When aqueous hydrolysis of the silicon–nitrogen bond by H2O in silicon nitride modeled as the Si(NHSiH3)F2-NHSiH3 cluster (associative route in pure H₂O, 3 explicit waters in addition to the reactants) is calculated with ωB97M-V/C-PCM//B3LYP-D4 (remark: this method missed its lab check), the G_rel of the reactant complex (RC) at 25 °C, with the infinitely separated reactants set to zero is 20.0 kJ mol⁻¹, the free energy of the Si–O bond-forming transition state TS1 relative to the isolated reactants at 25 °C is 41.8 kJ mol⁻¹, the relative free energy ΔG of the adduct IM1 at 25 °C (separated reactants taken as zero) is 25.8 kJ mol⁻¹, the relative Gibbs energy of the adduct INT2 (25 °C, separated reactants as zero) is 44.0 kJ mol⁻¹, the ΔG(separated reactants → adduct IM3) at 25 °C is 0.9 kJ mol⁻¹ and the ΔG‡ of TS4 (Si–N bond scission) measured from the separated reactants at 25 °C is 12.6 kJ mol⁻¹.
We ran HISS on substitutional Co in diamond cubic Si (Fd-3m, no. 227) (spin state with total moment 1 μB for defect charge 0 and 2 μB for defect charge -1) (remark: may be a broken-symmetry spin state; such values missed their lab check) and found that its reorganisation energy λ for q = 0, starting at the q = -1 equilibrium geometry is 0.12 eV, its Huang-Rhys parameter for charge state 0, from the relaxed geometry of charge state -1 is 4.7, its effective phonon frequency ħΩ for charge state 0 in the 0/-1 configuration coordinate diagram is 24 meV, its reorganisation energy λ for q = -1, starting at the q = 0 equilibrium geometry is 0.12 eV, its Huang-Rhys parameter for charge state -1, from the relaxed geometry of charge state 0 is 4.7 and its effective phonon frequency ħΩ for charge state -1 in the 0/-1 configuration coordinate diagram is 25 meV.
When the surface reaction Al(CH3)3(ads) + RhCl3(ads) → Al(CH3)3Cl(ads) + RhCl2(ads) on Rh(111) is calculated with optB88-vdW//rev-vdW-DF2 (remark: this method puts whole depositions too far uphill; a pose with a barely broken bond is lower), the surface reaction energy ΔE, each adsorbate in its own cell is 0.88 eV.
When the reaction CH3C(C)CH2* → CH3C(C)CH* + H* on Ru(10-11) is calculated with harmonic transition-state theory on rev-vdW-DF2 (remark: this method missed its lab check on barriers), the lg(k_fwd/s⁻¹) at 200 °C is 11.2, the lg(k_fwd/s⁻¹) at 300 °C is 11.6, the lg(k_fwd/s⁻¹) at 400 °C is 11.9 and the log10 of the reverse rate coefficient in s⁻¹ per surface site at 300 °C, for unit coverages of the reacting species is 6.0.